tetragonal CaIrAl4Si2 (P4/mmm, #123), applied [100]–[001] shear of +1.2% | r²SCAN | average nearest-neighbor distance 2.546 Å | min. Ca–1NN distance 3.143 Å | distance from calcium to the furthest atom in its first coordination sphere 3.497 Å
trigonal B4P3As (P3m1, #156), applied [11-20]–[1-100] shear of +2.4% | PBEsol | average nearest-neighbor distance 1.965 Å | min. B–1NN distance 1.957 Å | distance from boron to the furthest atom in its first coordination sphere 2.084 Å
trigonal Ni2AgCuAl6 (P3m1, #156), applied [0001]–[11-20] shear of +4.5% | r²SCAN | average nearest-neighbor distance 2.405 Å | min. Cu–1NN distance 2.425 Å | distance from copper to the furthest atom in its first coordination sphere 2.923 Å
Sn4S2OSe3Te2 (Pm), +2.4% biaxial strain in the (001) plane, other dimensions held | r2SCAN+rVV10 | average nearest-neighbor distance 2.590 Å | min. S–1NN distance 2.615 Å | distance from sulfur to the furthest atom in its first coordination sphere 2.669 Å